compound  space group  functional  result  measured
CsLiCaTe₂  I4̄m2  HSEsol  ΔH_f -1.39 eV/atom  -
Rb2LiYF6  Fm-3m  HSE06 hybrid DFT  magnetic moment 0.00 μB per atom  -
InSnPN₄  I4̄  r2SCAN meta-GGA  ρ 5.50 g/cm³; formation energy ΔE_cp relative to the most competing phases -47 meV per atom; E_coh per atom 4.27 eV/atom  -
Ni2B  I4/mcm  DFT (PBE)  ρ 8.07 g/cm³; formation energy ΔE_cp relative to the most competing phases -11 meV per atom; E_coh per atom 5.55 eV/atom; density of states at the Fermi level 0.63 per eV per atom  density = 7.9 g/cm³ (CuAl2 type)